Computed values

compound	space group	theory	remark	total magnetic moment per atom [μ_B/atom]
BaTe2O6	No. 63	PBEsol	-	0.00
ZrIn	No. 123	r²SCAN+rVV10	-	0.00
Nb4InAlC2	P-6m2	r2SCAN	-	0.00
CsPr(CO3)2	No. 15	r²SCAN+rVV10	4f moments left out	0.00
TaSe4	No. 124	PBEsol	-	0.00
Nb4Ni5Sn5	I-4	r2SCAN	-	0.00
PrNi5B2	No. 71	r2SCAN	4f moments left out	0.00
BaCdSb2	No. 62	r²SCAN+rVV10	-	0.00
CaAsI	No. 11	r2SCAN	-	0.00
Ti10VBi5	No. 97	r2SCAN	-	0.00
Sr3Sc4O9	No. 146	HSEsol	-	0.00
Ga8O5(BO4)(BO3)3	Cm	r2SCAN	-	0.00
Co23Rh24CdAs24	Pm	r2SCAN	the magnetic order is undecided	0.23
GdRhTe	No. 216	r²SCAN+rVV10	-	2.33
ScIrCu	No. 74	r2SCAN	-	0.00
YSbSe3	Pnma	r2SCAN	-	0.00